## S<sub>4</sub>Se<sub>2</sub>Ta<sub>2</sub>W in P3m1, no. 156
mBEEF results
electronic density of states near the Fermi level (within about 0.2 eV): 0.581 states/eV per atom

## Cu<sub>2</sub>GeHgSe<sub>3</sub>Te in Cm, no. 8, +1.2% [010] uniaxial strain
vdW-DF-cx results
computed energy gap: 0.00 eV

## MnNi7 in Im-3m
MEAM (force field) results
remark: without LO-TO splitting
maximum zone-center phonon frequency (no LO-TO splitting): 329 1/cm

## BaFe<sub>2</sub>LaO<sub>6</sub> in P4/mmm, no. 123
PBEsol results
volume: 11.6 Å³/atom